Computed values

optB88-vdW//rev-vdW-DF2 predicts that the reaction CH2OH* → CHOH* + H* on Al-terminated Ni2Al3(10-11) (remark: not checked against measurements) has a reaction energy (each species adsorbed separately) of 0.36 eV.
rev-vdW-DF2//r²SCAN+rVV10 predicts that CH<sub>4</sub> adsorbed on H-terminated 4H-SiC(000-1), with one H on each top C atom (1.02 intact molecules per nm²) (remark: not checked against measurements) has an adsorption energy (negative if bound) of -0.11 eV.
ωB97X-D3(BJ) predicts that the gas-phase oxidative addition Rh(C<sub>2</sub>H<sub>4</sub>)(acac) + CH<sub>3</sub>OH → RhH(C<sub>2</sub>H<sub>4</sub>)(CH<sub>3</sub>O)(acac), acac = pentane-2,4-dionate (acac: acetylacetonate) has an activation entropy at 298 K and 1 bar (from separated reactants, singlet path) of -175.4 J/(mol K) and a zero-point contribution to the activation enthalpy (from separated reactants, singlet path) of -3.4 kJ/mol.
binary-encounter-Bethe (BEB) theory on G0W0 levels//ωB97X-D3(BJ) predicts that gaseous GaCp (name: (cyclopentadienyl)gallium) (remark: not checked against measurements) has a total electron-impact ionization cross section at 70 eV of 15.5 Å², a total electron-impact ionization cross section at 100 eV of 15.0 Å², a total electron-impact ionization cross section at 200 eV of 11.9 Å², a total electron-impact ionization cross section at 500 eV of 7.14 Å² and a total electron-impact ionization cross section at 1000 eV of 4.42 Å².
r²SCAN+rVV10 gives the MgO(100)-supported Re_5 cluster (bare support) (minimum-energy piled-up or vertical arrangement) a shortest Re-Re distance within the cluster of 2.19 Å, a shortest distance to a surface O atom of 2.03 Å, a net Bader charge on the cluster of -0.50 e, a net Hirshfeld spin moment on the cluster of 2.3 μB and an adhesion energy against the free cluster frozen in this shape (positive if bound) of 5.67 eV.
r2SCAN meta-GGA gives Pd migration by the vacancy mechanism in Mo3Al in Pm-3n (on Mo's site, paired with a vacancy of Mo, rich limits set by the pure elements or spontaneous vacancies, ignoring other compounds) (remark: this method missed its lab check; an upper bound; diffusion in real samples may be far faster) an activation energy of diffusion with equilibrium vacancies (Mo-rich) of 5.81 eV and an activation energy of diffusion with equilibrium vacancies (Al-rich) of 5.47 eV.
r²SCAN molecular dynamics predicts that a struck W lattice atom in WSe<sub>2</sub> (2H polytype (6 Se neighbours), 150-atom box at 0 K on the r2SCAN+rVV10 lattice, knock-on velocity parallel to [1 -0.71 -0.29 -0.73], 24° from head-on at a bonded neighbour, clearing the Se atom 2.3 Å ahead by 1.0 Å, single 27.1 eV knock-on run) has a potential energy over the perfect crystal's (at 95.34 fs) of 19.72 eV, a potential energy over the perfect crystal's (at 140.98 fs) of 20.00 eV, a potential energy over the perfect crystal's (at 209.9 fs) of 18.20 eV, a potential energy over the perfect crystal's (at 317.77 fs) of 17.79 eV, a potential energy over the perfect crystal's (at 469.7 fs) of 16.15 eV and a potential energy over the perfect crystal's (at 709.7 fs) of 15.38 eV.
HSE06-D3(BJ)//r²SCAN+rVV10 with a ωB97M-V cluster correction predicts that the etch step (*Si)GeF3 + HF(g) + H2O(g) → *SiH + GeF4(g) + H2O(g) (HF breaking the last Ge-Si back bond, with H2O as the proton's relay; once the site has reacted with 2 HF) on H-terminated Si<sub>0.5</sub>Ge<sub>0.5</sub>(100)-(2×1) with one H per dimer atom (initial d(Ge-F) = 1.73, 1.75, 1.75 Å and d(Ge-Si) = 2.39 Å at the reacting Ge, 2.39 Å bond broken, cell area 1.22 nm²) (remark: not checked against measurements; one random arrangement of the alloy) has a co-adsorption energy of both molecules before reaction (negative if bound) of -0.88 eV.